DFT results

PBEsol on HSE06 geometries predicts that Sb_N in aluminum nitride (charge +3, spin 3/2, about C3v symmetry, nucleus: Sb with 4 Al at 2.54 to 2.55 Å, part of the defect and with the most spin) (remark: the ground state is unsure) has a quadrupole coupling eQVzz/h of ¹²¹Sb of 60.5 MHz and a net spin on the atom (in its Voronoi cell) of 1.191 electrons.